Calculated properties

At the HSE06 level, wurtzite Zn0.67Mg0.33O with 2.08% uncompensated vacancies on the oxygen sublattice (fully relaxed, single Zn32Mg16O47 SQS) (remark: not checked against measurements) shows a k_t² of 9.9 %.
According to PBEsol, scandium-doped wurtzite AlN (33.3% of cation sites) (fully relaxed, single Al32Sc16N48 SQS) (remark: the same calculation in r2SCAN+rVV10 missed its lab check) has a k_t² of 24.0 %.
At the LDA level, Mg/Zr co-substituted wurtzite GaN with cation-site fractions of 25% Mg and 25% Zr (fully relaxed, single Ga24Mg12Zr12N48 SQS) (remark: not checked against measurements) shows a k_t² of 27.3 %.
According to HSE06, Sr/Zr co-substituted wurtzite GaN with cation-site fractions of 4.17% Sr and 4.17% Zr (fully relaxed, single Ga44Sr2Zr2N48 SQS) (remark: not checked against measurements) has a k_t² of 2.6 %.
At the HSE06 level, hexagonal wurtzite AlN containing scandium on 41.7% of cation sites, arranged as whole columns along [0001] (Al28Sc20N48 supercell, zero stress) (remark: the same calculation in r2SCAN+rVV10 missed its lab check) shows a k_t² of 28.1 %.
According to r2SCAN+rVV10, wurtzite Al0.67Sc0.33N:Ti with 12.5% cation-site substitution and 4.17% of cation sites vacant for charge compensation (fully relaxed, single Al24Sc16Ti6N48 SQS) (remark: this method missed its lab check) has a k_t² of 33.8 %.
At the r²SCAN level, wurtzite-type Al0.67Sc0.33N substituted with zinc on 6.25% of the cation sites and compensating nitrogen vacancies on 2.08% of the nitrogen sites (fully relaxed, single Al29Sc16Zn3N47 SQS) (remark: the same calculation in r2SCAN+rVV10 missed its lab check) shows a k_t² of 19.9 %.
At the r2SCAN+rVV10 level, indium-doped wurtzite Al0.67Sc0.33N (16.7% of cation sites) (fully relaxed, single Al24Sc16In8N48 SQS) (remark: this method missed its lab check) shows a k_t² of 17.6 %.
At the LDA level, wurtzite Al0.75Sc0.25N:Zr with 18.8% cation-site substitution and 6.25% of cation sites vacant for charge compensation (fully relaxed, single Al24Sc12Zr9N48 SQS) (remark: the same calculation in r2SCAN+rVV10 missed its lab check) shows a k_t² of 26.2 %.
At the r2SCAN+rVV10 level, Zn,O-codoped wurtzite AlN with 8.33% of the cation sites occupied by Zn and 8.33% of the anion sites by O (fully relaxed, single Al44Zn4N44O4 SQS) (remark: this method missed its lab check) shows a k_t² of 6.5 %.
At the HSE06 level, wurtzite GaN with Mg on 4.17% of the cation sites and O on 4.17% of the anion sites (stress-free, one quasi-random Ga46Mg2N46O2 cell) (remark: not checked against measurements) shows a k_t² of 1.8 %.
At the LDA level, wurtzite GaN:Ge with 18.8% cation-site substitution and 6.25% of cation sites vacant for charge compensation (fully relaxed, single Ga36Ge9N48 SQS) (remark: not checked against measurements) shows a k_t² of 1.9 %.
According to r2SCAN+rVV10, wurtzite AlN with Sc on 25% of the cation sites ((0001) film at -1% biaxial strain, one quasi-random Al36Sc12N48 cell) (remark: this method missed its lab check) has a k_t² of 12.0 %.
According to r2SCAN+rVV10, wurtzite GaN with Mg on 16.7% of the cation sites and Zr on 16.7% of the cation sites ((0001) film at -2% biaxial strain, one quasi-random Ga32Mg8Zr8N48 cell) (remark: not checked against measurements) has a k_t² of 4.7 %.
At the r2SCAN+rVV10 level, Ca/Si co-substituted wurtzite AlN with cation-site fractions of 4.17% Ca and 4.17% Si (fully relaxed, single Al44Ca2Si2N48 SQS) (remark: this method missed its lab check) shows a k_t² of 6.8 %.
According to PBEsol, lutetium-doped wurtzite GaN (8.33% of cation sites) ((0001)-oriented film at 0% biaxial strain, single Ga44Lu4N48 special quasirandom structure) (remark: not checked against measurements) has a k_t² of 2.8 %.